First-principles data

(2×1) dimer reconstruction of silicon (100) bearing one chemisorbed hydrogen atom on each dimer atom, reaction Si-H* + TaF5 → Si-TaF4* + HF (ligand exchange on a hydrogen-ended surface), calculated in a cell of 1.18 square nanometers by r2SCAN+rVV10 => saddle-point distance R(H···F) of the bond formed in the reaction 1.13 Å, saddle-point distance R(Ta···Si) of the bond formed in the reaction 2.80 Å, TS bond length of the scissile Si-H bond 1.88 Å, TS bond length of the scissile Ta-F bond 2.15 Å, saddle-point imaginary-mode frequency (lower bound) 655 cm-1